formula  space group  theory  result
Cu$_4$Ni$_3$  I4/mmm, #139  r²SCAN  magnetisation 0.20 T; spin polarisation at Fermi level -35 %
TlZnPuS3  Cmcm  r²SCAN+rVV10  magnetisation 0.39 T
Ga$_2$InCa$_8$  C2/m, #12  r²SCAN  magnetisation 0.027 T; spin polarisation at Fermi level 52 %
OsScYO$_6$  P-31c, #163  r²SCAN  magnetisation 0.20 T; spin polarisation at Fermi level 100 %
NiRh$_2$Sb  P4/mmm, #123  r²SCAN  magnetisation 0.18 T; spin polarisation at Fermi level -19 %
MnFe2P  I-4  r²SCAN  magnetisation 1.90 T; spin polarisation at Fermi level -34 %
CoSr$_2$F$_6$  P2$_1$/c, #14  r²SCAN+U  magnetisation 0.26 T
MnNi$_3$Na$_4$O$_8$  C2/m, #12  r²SCAN+U  magnetisation 0.22 T